First-principles data

Calculations on monoclinic C4H12GaNO (space group P21/c) with r2SCAN+rVV10 shifted to the HSE06 gap yield a 589 nm refractive index along an indicatrix axis inclined at 29° to a of 1.58, a n (λ = 589 nm, E at 38° to c) of 1.61 and a refractive index along the b axis at 589 nm of 1.64.
Calculations on trigonal Y3SbP2 (space group P-3m1) with r²SCAN yield an enthalpy of formation of -1.68 eV per atom.
Calculations on cubic MgRuPdSn (space group F-43m) with r²SCAN yield a n(Sn 5p) per atom summed over filled states of 2.9 and a centre of gravity of the occupied Sn 5p states with respect to the Fermi energy of -4.27 eV.
With r²SCAN, we obtain for iridium-193 Mössbauer spectra of tetragonal LaIrGa6 (space group P4/mmm) an Ir isomer shift relative to Ir metal of 0.15 mm/s.
With r²SCAN, we obtain for Ba2AgAu2 (space group Immm) a theoretical energy gap including spin-orbit interaction of 0.00 eV.
Calculations on monoclinic RhPt5B3 (space group C2/m) with r²SCAN yield an unscreened Drude plasma frequency ħω_p of 4.60 eV, a minimum unscreened ħω_p over polarizations of 3.16 eV, a lowest bulk plasmon energy of 21.35 eV, a solar-weighted absorptance of an optically thick sample of 46 %, a visible light transmission (VLT) through a 10 nm film of 32 % and a width of the hyperbolic frequency range of 0.00 eV.
Calculations on Tl2PbNb2O7 (space group C2/m) with r2SCAN+rVV10 yield a me* of 0.73 m_0.
With r²SCAN, we obtain for lithium gallosilicate bromide sodalite (Li4Ga3Si3O12Br) a n(O 2p) per atom summed over filled states of 5.1, an O 2p-band center vs. VBM (occupied states) of -2.53 eV, a n(Br 4p) per atom summed over filled states of 5.7 and a Br 4p-band center vs. VBM (occupied states) of -0.05 eV.
Calculations on tetragonal CoNi6Pd (space group P4/mmm) with r²SCAN yield an enthalpy of formation of 0.02 eV per atom.
With r²SCAN, we obtain for orthorhombic NiPdSi2 (space group Pmc21) an imaginary part of the interband dielectric function at 0.5 eV of 49, an imaginary part of the interband dielectric function at 0.75 eV of 26, an imaginary part of the interband dielectric function at 1 eV of 18, an imaginary part of the interband dielectric function at 1.25 eV of 13, an imaginary part of the interband dielectric function at 1.5 eV of 15 and an imaginary part of the interband dielectric function at 2 eV of 19.
Calculations on Ba3Ir3In (space group Cmcm) with r²SCAN yield a n(In 5p) per atom summed over filled states of 2.4 and a centre of gravity of the occupied In 5p states with respect to the Fermi energy of -2.55 eV.
Calculations on tetragonal La2Pt4GeP3 (space group P-4m2) with r²SCAN yield an electric field gradient (EFG) Vzz at lanthanum nuclei of -1.96 ×10²¹ V/m², a η of the EFG at La of 0.38, a magnitude of CQ(La) of 9.74 MHz, a maximum lanthanum nuclear quadrupole resonance (NQR) frequency of 2.06 MHz, an electric field gradient (EFG) Vzz at germanium nuclei of -9.19 ×10²¹ V/m² and a η of the EFG at Ge of 0.00.